Q: What does rev-vdW-DF2 give for an ordered monolayer of the amine C10H6F17N (R-NH2 → RNH2*, R = 1H,1H,2H,2H-perfluorodecyl) on bare NiAl(110) (2.47 molecules per nm², 2 per cell)?
A: The number of gauche defects in the tails is 0 per cell, the mean number of surface anchoring bonds is 1 per molecule and the average N(molecule)–Al(surface) bond distance is 2.12 Å.

Q: What does PBEsol on HSE06 geometries give for a pair made of magnesium replacing aluminum and zirconium replacing aluminum in sapphire (Al₂O₃) (charge -1, spin 1/2, about C1 symmetry, nucleus: Zr with 6 O at 1.97 to 2.21 Å, part of the defect and with the most spin)?
A: The net unpaired spin inside the atomic Voronoi polyhedron is 0.662 electrons.

Task: estimate the DD-RSH-CAM result for copper at an interstitial site in zircon-type HfSiO₄ (remark: a lower state may be missing; the carriers may be the host's own; less sure for a partly filled d or f shell; a charge may not be stable; this method missed its lab check).
Answer: ε(3+/2+) − E_v 0.80 eV and E_c − ε(3+/2+) 8.10 eV

Q: What does HSE give for tungsten replacing hafnium in ferroelectric orthorhombic HfO₂ (charge -3, spin 1/2, about C1 symmetry, nucleus: W with 5 O at 2.03 to 2.32 Å and 1 Hf at 2.92 Å, part of the defect and with the most spin) (remark: the electron may be partly the host's own)?
A: The net unpaired spin inside the atomic Voronoi polyhedron is 0.846 electrons, the s-orbital spin population in the atom's PAW sphere is 0.071 electrons, the p contribution to the site's PAW-sphere spin magnetisation is 0.001 electrons and the integrated d spin density inside the atomic PAW sphere is 0.767 electrons.

Task: estimate the GGA-PBEsol result for Hf₀.₅Zr₀.₅O₂ (polar orthorhombic, No. 29) doped with Ba and W on 3.12% and 3.12% of the cation sites respectively (stress-free, single Hf₁₅Zr₁₅BaWO₆₄ special quasirandom structure, collective polarization reversal through the Pbcm intermediate with oxygen crossing the cation planes) (remark: the same calculation in r2SCAN+rVV10 missed its lab check; real films switch at far lower fields).
Answer: ideal coercive field from the steepest point of the switching energy profile, forward 15.6 MV/cm and intrinsic coercive field from the maximum slope of the switching path, backward 18.1 MV/cm

Q: What does r2SCAN+rVV10 give for an Al₂Te₃ monolayer in the α-In₂Se₃ structural family (relaxed from a polar seed structure with metal-anion tetrahedra below and octahedra above)?
A: The lattice const. is 4.086 Å.

Task: estimate the RPBE on r2SCAN geometries result for the recoil ejection of Ga from the surface of bare In₀.₅Ga₀.₅As(110) surface (recoil of an Ga lying 0.84 Å below the topmost atom (3 Ga-As bonds to the surface) at 25° to the outward normal, random open azimuth, 1.46 nm² supercell at 0 K) (remark: not checked against measurements).
Answer: energy cost of removing a neutral gallium atom with all atomic positions fixed 4.95 eV

Task: estimate the r2SCAN-D4//ωB97X-D3(BJ) result for the reactant complex of the gas-phase ligand exchange TaBr5 + Al(N(CH3)2)3 → Ta(N(CH3)2)Br4 + Al(N(CH3)2)2Br (multiplicity = 1) (remark: not checked against measurements).
Answer: enthalpy relative to the separated reactants at 298 K -42.8 kJ mol⁻¹

Task: estimate the ωB97M-V/SMD//B3LYP-D4 result for the aqueous cleavage of the Si-H bond of SiH(NH2)2-H (a cluster model of hydrogen-rich nitride or polysilazane) by water (associative route in pure H₂O, 3 explicit waters in addition to the reactants) (remark: this method missed its lab check; the change with temperature is unreliable; another path, with a much lower barrier, may be taken instead).
Answer: largest free energy barrier at 80 °C measured from the reactants or any preceding minimum 79.6 kJ mol⁻¹, log10 of the pseudo-first-order Eyring rate constant per bond in s⁻¹ at 80 °C in pure water 1.1, largest free energy barrier at 160 °C measured from the reactants or any preceding minimum 91.9 kJ mol⁻¹ and log10 of the pseudo-first-order Eyring rate constant per bond in s⁻¹ at 160 °C in pure water 1.9

Q: What does HSE06-D3(BJ)//r2SCAN+rVV10 give for the reaction MgCl2(DME)* + 2 H* (on O) → Mg vacancy holding 2 H + MgCl2(DME)(g) (DME = 1,2-dimethoxyethane) at a top Mg atom (originally bonded to 5 O) on pristine MgO(100) surface (A = 1.41 nm² per surface cell) (remark: not checked against measurements; a state may be metastable)?
A: The energy change on desorption of the etch product is 3.37 eV.

Q: What does PBEsol on rescaled r2SCAN geometries give for phosphorus at an interstitial site in CoAl in Pm3̄m, #221 (energetically most favorable site, gaseous P2 as the P reservoir) (remark: not checked against measurements; run without spin, though r2SCAN would give the crystal moments; the small cell strains the interstitial, raising its energy)?
A: The dissolution energy neglecting zero-point vibrations is 4.32 eV and the dissolution energy with r2SCAN zero-point correction is 4.38 eV.

Task: estimate the r2SCAN+rVV10 result for Si(OEt)4 adsorbed on hydroxylated rutile SnO2(110), with 4.7 terminal OH and 4.7 bridging OH per nm² (intact molecule, surface coverage 0.78 nm^-2).
Answer: surface deformation energy 0.14 eV, energy cost of distorting the adsorbate from its free geometry to its adsorbed geometry 0.06 eV, ΔE_int of the deformed adsorbate and slab -1.13 eV and nonlocal dispersion contribution to the adsorption energy -0.58 eV

Q: What does HSE give for interstitial Cr in diamond-cubic Ge in Fd-3m (at the measured lattice, charge +1, spin 5/2, about Td symmetry, nucleus: Ge with 4 Ge at 2.45 Å, 4.71 Å from the atom with the most spin, mean of 12 alike) (remark: the isotropic part lacks core polarization)?
A: The a_iso(⁷³Ge) is -1.38 MHz and the anisotropic ⁷³Ge hyperfine coupling constant b (A∥ = a + 2b) is -0.05 MHz.

Q: What does r2SCAN ΔSCF on r2SCAN+rVV10 geometries give for a Si atom (in C4H13N2Si; bonded to H and 2 N, and to O of the surface) of the adsorbed product of the step O-H* + SiH(NMe2)3 → O-SiH(NMe2)2* + HNMe2 on hydroxylated anatase TiO₂(001) slab with 4.7 terminally bound OH per nm² of surface (adsorbate coverage of 0.78 per nm²) (remark: not checked against measurements; the real surface's full reconstruction is left out; the product may have lower forms)?
A: The Si 2p3/2 core-level shift relative to Si bonded to H and 3 N in gas-phase SiH(NMe2)3 is 0.67 eV, the initial-state part of the Si 2p3/2 shift (relative to Si bonded to H and 3 N in gaseous SiH(NMe2)3) is 1.67 eV and the final-state (screening) part of the Si 2p3/2 shift (relative to Si bonded to H and 3 N in gaseous SiH(NMe2)3) is -1.00 eV.

Task: estimate the HSE06 on r2SCAN geometries result for an In atom (bonded to 5 O; 2.58 Å from the defect) at interstitial H (charge -1; as a hydroxyl; nearest metals In at 2.4 Å, Ga at 2.5 Å, In at 2.5 Å, In at 2.6 Å and Zn at 2.7 Å) in amorphous In-Ga-Zn oxide (In:Ga:Zn = 4:1:1) (remark: such values missed their lab check, which had only other elements; a learned potential made the glass; it may ionize in a larger cell; metals trap two of the electrons, and in HSE06 such forms are almost never as stable as charge +1; includes a lasting rearrangement of the glass).
Answer: ¹¹⁵In NQCC (C_Q) -200 MHz

Q: What does HSE06 on r2SCAN geometries give for an O atom (bonded to 1 In, 1 Ga and 1 Zn; 3.65 Å from the defect) at an O vacancy with one H 3.3 Å away (charge -1; as H on metal; the missing O was bonded to 2 Ga and 1 Zn; the metals nearest to the vacant site are In at 1.5 Å, Ga at 1.8 Å, Zn at 2.1 Å, In at 3.2 Å and Ga at 3.3 Å) in amorphous oxide with a metal composition of In:Ga:Zn = 1:2:1 (remark: such values missed their lab check; a learned potential made the glass; metals trap two of the electrons, and in HSE06 such forms are almost never as stable as charge +1)?
A: The ¹⁷O QCC (C_Q) is 5.68 MHz.

Q: What does PBEsol (partly with r2SCAN force constants) + T-matrix and Boltzmann transport give for titanium replacing indium in ZnInGaO₄ in R3m, #160 (modeled as ordered, q = +1 defects at 1E20/cm³, no phonon scattering by electrons or holes) (remark: the same calculation in r2SCAN missed its lab check on dopants that give free carriers; the defect's scattering is probably a little low; the real, disordered material conducts heat much less well)?
A: The lattice thermal conductivity along the c axis at 300 K is 15.4 W/(m K).

Q: What does HSE give for Au on Si's site in zinc-blende SiGe in F-43m (an ordered alloy, net spin 1 μB at charge 0 and 0 μB at charge -1) (remark: the spin is unsure; such energies were too low in their lab check)?
A: The vertical emission energy for recombination of a conduction band electron with the defect in charge state 0 is 0.51 eV, the vertical photoionization energy for electron emission from charge state -1 is 0.73 eV, the vertical photoluminescence energy for hole capture at charge -1 is 0.36 eV and the vertical optical ionization energy, hole to the valence band, initial charge state 0 is 0.58 eV.

Q: What does PBEsol on rescaled r2SCAN geometries give for a free-standing 0.75 nm diameter [001] nanowire of Al3Ti in I4/mmm (D022 structure, 24 atoms per repeat, as Al18Ti6) (remark: not checked against measurements; partly reconstructed from the ideal cut)?
A: The per-atom excess energy E_exc vs. bulk (0 K) is 1.069 eV per atom and the excess energy per unit nominal surface area at 0 K is 2.05 J/m^2.

Task: estimate the HSE result for Sc on Ga's site next to a vacancy of Ga in wurtzite GaN in P63mc (charge -2, spin 1/2, about C1 symmetry, nucleus: N with 4 Ga at 1.95 to 1.96 Å, 2.97 Å from the atom with the most spin, the higher in isotropic coupling's size of 2 such).
Answer: isotropic ¹⁴N hfcc 4.88 MHz, ¹⁴N dipolar HFCC A_dip (A∥ = A_iso + 2A_dip) 2.01 MHz, ¹⁴N quadrupole coupling constant e²qQ/h 0.06 MHz, net unpaired spin inside the atomic Voronoi polyhedron 0.035 electrons, s-orbital spin population in the atom's PAW sphere 0.002 electrons and p contribution to the site's PAW-sphere spin magnetisation 0.025 electrons

Q: What does r²SCAN give for polar orthorhombic (Pca21) HfO2 with Al on 6.25% of the cation sites and Ta on 6.25% of the cation sites ((001) film at -2% biaxial strain, one quasi-random Hf28Al2Ta2O64 cell, uniform polarization reversal with oxygen crossing the cation planes, through Pbcm) (remark: the same calculation in r2SCAN+rVV10 missed its lab check; real films switch at far lower fields)?
A: The ideal coercive field from the steepest point of the switching energy profile, forward is 17.0 MV/cm and the intrinsic coercive field from the maximum slope of the switching path, backward is 16.4 MV/cm.

Task: estimate the r2SCAN+rVV10 result for a ferroelectric o-phase (Pca21) Hf₀.₅Zr₀.₅O₂ (001) layer between two grounded Ta-terminated TaN (111) contacts (8 cation planes thick, ordered alloy, rock-salt TaN strained to fit the film, abrupt single-domain model, polarization counted from cubic fluorite, with 1/2 H added for each outermost cation at its top interface, polarized toward the top interface, planes counted from the interface that the polarization points away from) (remark: not checked against measurements; an electrode reconstructed).
Answer: average Bader charge of the cations in cation plane 7 2.65 e and average Bader charge of the cations in cation plane 8 2.32 e

Q: What does ωB97X-D3(BJ) give for the reactant complex of the gas-phase ligand exchange Ta(CH3)3Cl2 + Zn(C2H5)2 → Ta(C2H5)(CH3)3Cl + Zn(C2H5)Cl (singlet)?
A: The Zn–Cl distance (bond formed in the reaction) is 4.28 Å and the Mayer bond order of the Zn–Cl bond formed in the reaction is 0.00.

Q: What does RPBE on r2SCAN geometries give for Mg_Zr in a-Ru₅₀Zr₅₀ (mean value over the sites sampled) (remark: not checked against measurements; a learned potential made the glass; only 1 site gave a value)?
A: The substitution energy with bulk Mg and bulk Zr as reference states is 1.04 eV.

Q: What does rev-vdW-DF2 give for the sublimation Mo2Cl10(s) → Mo2Cl10(g) (molecular crystal, space group P21/c, 4 formula units per primitive cell) (remark: this method missed its lab check on differences between like compounds; the crystal's electronic state is unsure; this functional's sublimation energies depend on the pseudopotentials)?
A: The energy of sublimation in the static-lattice approximation is 139.1 kJ mol⁻¹, the heat of sublimation at 298 K is 134.5 kJ mol⁻¹, the intermolecular cohesive energy (molecules fixed in their crystal conformation) is 142.2 kJ mol⁻¹ and the conformational energy change from the in-crystal to the relaxed gas-phase geometry is -3.1 kJ mol⁻¹.

Q: What does LAK on r2SCAN geometries give for an O atom (bonded to 2 In and 1 Ga; 3.50 Å from the defect) at interstitial H (charge +1; as a hydroxyl; nearest metals In at 2.5 Å, In at 2.5 Å, In at 2.7 Å, Zn at 3.0 Å and In at 3.3 Å) in amorphous oxide with a metal composition of In:Ga:Zn = 2:1:2 (remark: such values missed their lab check; a learned potential made the glass)?
A: The ¹⁷O QCC (C_Q) is 5.66 MHz.

Q: What does ωB97M-V/SMD//B3LYP-D4 give for the NH₃-assisted Ge-Si hydrolysis step in aqueous etching of SiGe (modeled by the Ge(SiH₃)₂(OH)-SiH₃ cluster) (extra explicit waters: 3, etchant: 1 M, mechanism: associative) (remark: this method missed its lab check)?
A: The electronic energy change on forming the reactant complex from the isolated reactants is -38.3 kJ mol⁻¹, the electronic energy of the first saddle point (Ge–O bond making with H transfer) relative to the separated-reactant asymptote is -9.2 kJ mol⁻¹, the electronic energy of INT1 (adduct) relative to the isolated reactants is -10.5 kJ mol⁻¹, the electronic energy ΔE of intermediate 2 (after bond scission, with a new group bound to the centre) referenced to the free reactants is 54.7 kJ mol⁻¹, the E_elec(TS3, H transfer) − ΣE_elec(isolated reactants) is 73.9 kJ mol⁻¹ and the electronic energy of the post-reaction complex with respect to the separated reactants is -43.8 kJ mol⁻¹.

Task: estimate the RPBE on rescaled r2SCAN geometries result for a suspended 0.92 nm diameter [100]-oriented nanowire of HfSi₂ in Cmcm, #63 (longitudinal transport at 300 K, one 15-atom Hf₅Si₁₀ unit per period) (remark: not checked against measurements; partly reconstructed from the ideal cut; its moments gain little, and may vanish with more k-points).
Answer: ballistic conductance 2.81 G₀, ballistic conductance per unit area 0.321 ×10¹⁵ S/m², specific ballistic conductance (G/A) divided by its bulk value 0.847, σ/σ_bulk (same constant τ) 0.440 and relative contribution of the majority spin channel to the total ballistic conductance 51 %

Q: What does B3LYP-D4/C-PCM give for the transition state in the aqueous cleavage of the Si-Si bond of Si(SiH3)(OH)2-SiH3 (a cluster model of silicon) by HF (no further explicit waters, etchant at 1 mol/L, direct path with no adduct; at this point: Si-F forms, Si-Si breaks and H transfer)?
A: The Si–Si distance to the leaving group is 2.654 Å, the absolute value of the imaginary frequency is 1116 1/cm, the forming Si–F bond distance is 2.414 Å and the attack angle relative to the bond to the leaving group is 73 °.

Q: What does HSE06 on r2SCAN geometries give for InSb:S (F-43m, N_S = 4.5×10²⁰ cm⁻³, 3.12% of Sb sites) (regular array of uncharged dopant atoms, r2SCAN+rVV10-optimized cell of the undoped host, spin-orbit effects omitted) (remark: this method missed its lab check)?
A: The ΔE_BM (pristine host, rigid-band model, equal electron density) is 1.046 eV, the rigid-band electron optical effective mass of the undoped host at equal carrier density is 0.177 m_0 and the unscreened free-carrier plasma energy from rigid filling of the undoped host's conduction bands to the same electron concentration is 1.87 eV.

Q: What does transition-state theory on RPBE with PBEsol's prefactor give for a single silver adatom on titanium (0001) subjected to 1.5% in-plane biaxial compression (remark: not checked against measurements; only a scale, as the barrier is under 3 kT)?
A: The single-path hopping rate in the most favorable direction at 25 °C is 6.4e+11 s⁻¹, the single-path hopping rate in the most favorable direction at 100 °C is 7.5e+11 s⁻¹, the single-path hopping rate in the most favorable direction at 250 °C is 9.2e+11 s⁻¹ and the single-path hopping rate in the most favorable direction at 400 °C is 1e+12 s⁻¹.

Q: What does HSE give for O-deficient site (V_O) with added H close to the a-La₂O₃/a-SiO₂ interface (0.3 Å into the a-SiO₂ from interface 1) (remark: one site in one model; includes a wider rearrangement of the stack; its depth differs with its charge; this method missed its lab check)?
A: The (+1/-1) charge transition level above the a-La₂O₃ VBM is 3.97 eV.